Simulation summary

We ran r2SCAN+U on CrMgCuLiO4 (space group No. 10) and found that its K0 is 155 GPa.

We ran DFT (r2SCAN) on VNb4N5 (space group No. 194) and found that its formation energy is -1.3 eV per atom.

When Be2AlGe2N5 (space group P21) is calculated with DFT (r2SCAN), the formation energy is -0.9 eV per atom.

We ran r2SCAN+rVV10 on cesium monoantimonide (space group No. 19) and found that its shear modulus μ is 5 GPa and its elastic modulus is 14 GPa.

We ran DFT (r2SCAN) on TcGaO4 (space group No. 109) (remark: not an altermagnet) and found that its spin polarisation of the current along its most favourable direction is 0.00 %, its largest altermagnetic splitting between spin-up and spin-down bands is 0.00 eV and its average AM spin splitting is 0.000 eV.

When MgGa2GeO6 (space group C2/c) is calculated with DFT (r2SCAN), the mean atomic volume is 11 Å3/atom.

When SnSiF (space group P2/c) is calculated with r2SCAN+rVV10, the mean atomic volume is 20 Å3/atom.

We ran DFT (r2SCAN) on La2Sr3Sb4 (space group No. 4) and found that its total magnetic moment per atom is 0.0 μ_B/atom.

When NaMgAlIrO6 (space group C2) is calculated with hybrid DFT (HSE06), the computed band gap Eg is 1.9 eV.

When Heusler TiFe2Si is calculated with DFT (r2SCAN), the shear modulus μ is 171 GPa and the elastic modulus is 419 GPa.

We ran DFT (r2SCAN) on Na2GeS3 (space group No. 36) and found that its formation energy is -1.0 eV per atom.

When KSbTe2 (space group No. 15) is calculated with vdW-DF-cx, the total magnetic moment per atom is 0.0 μ_B/atom.